| Formula | Space group | Case | Theory | Remark | Result |
|---|---|---|---|---|---|
| α-cristobalite SiO2(101) surface with 4.9 single silanol groups/nm² | - | reaction O-H* + SiI4 → O-SiI3* + HI (first ligand exchange), 1.63 nm² cell | HSE06-D3(BJ)//r2SCAN+rVV10 with a ωB97M-V cluster correction | r2SCAN+rVV10 missed its lab check on barriers | activation barrier (from the adsorbed state) 1.11 eV; transition-state energy (relative to the separated reactants) 0.24 eV; reverse barrier (from the adsorbed products) 1.46 eV; overall barrier (largest rise from any state to a later one, desorption included) 1.11 eV |
| Ni3Si | Pm-3m | He trapped at a vacancy of Ni, He next to 8 Ni and 4 Si | r2SCAN | - | Bader charge of He -0.11 e; Bader volume of He 4.6 Å³ |
| gallium zinc oxide (amorphous, 5 Ga per 1 Zn) | - | Ga atom (bonded to 5 O; 2.52 Å from the defect) at interstitial H (charge -1; as H on metal; nearest metals Ga at 1.6 Å, Ga at 2.1 Å, Ga at 2.5 Å, Ga at 3.0 Å and Ga at 3.7 Å) | HSE06 on r2SCAN geometries | such values missed their lab check; a learned potential made the glass; usually not the lowest form at this charge; includes a lasting rearrangement of the glass | quadrupole coupling C_Q of ⁷¹Ga -12.8 MHz |
| gas-phase protolysis TaH2Cp2I + HI → TaHCp2I2 + H2 | - | - | ωB97M-V//ωB97X-D3(BJ) | this method missed its lab check on activation energies | activation enthalpy at 298 K (from separated reactants, singlet path) 28.8 kJ/mol |
| H3PO4-promoted hydrolysis by water of the Si-O bond of a SiH(CH3)2-OSiH3 model cluster (silylated oxide or low-k film), aqueous | - | 3 further explicit waters, etchant at 1 mol/L, associative path | ωB97M-V/C-PCM//B3LYP-D4 | this method missed its lab check; in ωB97M-V/SMD it lies below a neighboring minimum, so is no barrier from that side | Gibbs energy of the second transition state relative to the separated reactants (Si-O breaks and H transfer, 25 °C) 103.0 kJ/mol |
| amorphous 5:1:6 indium-gallium-zinc oxide | - | Zn atom (bonded to 4 O; 3.08 Å from the defect) at interstitial H (charge -1; as a hydroxyl; nearest metals Ga at 2.4 Å, In at 2.5 Å, Ga at 2.5 Å, Zn at 2.6 Å and Zn at 2.6 Å) | HSE06 on r2SCAN geometries | such values missed their lab check; a learned potential made the glass; it may ionize in a larger cell; metals trap two of the electrons, and in HSE06 such forms are almost never as stable as charge +1; includes a lasting rearrangement of the glass; the sign means little, as η is near 1 | quadrupole coupling C_Q of ⁶⁷Zn 20.1 MHz |
| indium zinc oxide (amorphous, 1 In per 2 Zn) | - | O atom (bonded to 1 In and 3 Zn; 3.22 Å from the defect) at an O vacancy holding one H (charge +1; as H on metal; the missing O was bonded to 4 Zn; nearest metals Zn at 1.8 Å, Zn at 1.8 Å, Zn at 2.0 Å, Zn at 2.4 Å and Zn at 3.1 Å) | r2SCAN | not checked against measurements; a learned potential made the glass; without the cell's charged background, about 0.2 eV higher per unit of positive charge; with the core hole its sign may differ | initial-state O 1s binding-energy shift (relative to its element's mean in the defect-free film) -0.45 eV; initial-state O 1s binding-energy shift (relative to the same atom without the defect) 0.05 eV |
| outward migration of hydrogen at Mo(111) | - | 1.9 H atoms/nm², from its most stable site 2.15 to 4.3 Å deep to that up to 2.15 Å deep | RPBE on rescaled rev-vdW-DF2 geometries | the same calculation in rev-vdW-DF2 missed its lab check | overall barrier (without zero-point energy) 0.25 eV |
| Ga DB backed by three As atoms near the In0.5Ga0.5As(110)/Al2O3 interface | - | 1.2 Å into the In0.5Ga0.5As from interface 1, the upper (110) face of In0.5Ga0.5As against Al2O3, total charge 0, reaction: Ga-H + H2O → Ga-OH + H2 | HSE06 + transition-state theory with a kT/h prefactor | one path at one site in one model; the products have a lower arrangement; not checked against measurements | log10 of the zero-point-corrected reverse rate per second (at 125 °C) 2.2; log10 of the zero-point-corrected reverse rate per second (at 400 °C) 6.8 |
| freestanding (110)-oriented rutile TiO2 (P42/mnm) film 4 cation layers thick | - | 2×1 cell, with 1 × (O replaced by 2 Cl) on each face per 38 Å² cell | r2SCAN+rVV10 | the same calculation in HSE06 missed its lab check; the k-mesh can miss a band edge | ionisation energy (from the bulk band edge, mean of both faces) 8.12 eV |
| a-Si3N4 (4.3 F nm⁻², 4.3 NH nm⁻²) | - | etch step (*N)2(*NH)SiF + HF(g) → (*N)(*NH)SiF2 + *NH (HF breaking the Si-N back bond (to *N)), at the Si that starts bonded to F at 1.59, N at 1.69, N at 1.80 and N at 1.84 Å, whose 1.80 Å bond breaks, 1.16 nm² cell | transition-state theory on RPBE//r2SCAN+rVV10 | r2SCAN+rVV10 missed its lab check on barriers; its edge-sharing tetrahedra may be unusually reactive; one patch of a glass that a learned potential made; one site of one small amorphous model; the surface is metastable, as it has a lower form | log10 of the rate of crossing the barrier in s⁻¹ (from the gas at 1 Torr, per free site, 25 °C) -16.4; log10 of the rate of crossing the barrier in s⁻¹ (from the gas at 1 Torr, per free site, 250 °C) -8.5; log10 of the rate of crossing the barrier in s⁻¹ (from the gas at 1 Torr, per free site, 600 °C) -4.2; log10 of the rate constant of crossing the barrier in s⁻¹ (from the adsorbed state, 25 °C) -10.1; log10 of the rate constant of crossing the barrier in s⁻¹ (from the adsorbed state, 250 °C) -0.8 |
| zinc blende Ge0.5Si0.5 | - | oxygen in an interstitial position, ordered model, neutral | PBEsol (partly with r2SCAN force constants) + T-matrix | not checked against measurements; from a small supercell, whose images affect the defect strongly; the real, disordered material conducts heat much less well; rough, as an atom is too loosely held to be harmonic | lowest resonant phonon-scattering frequency (sharp or broad, from the scattering phase shifts) 0.83 THz |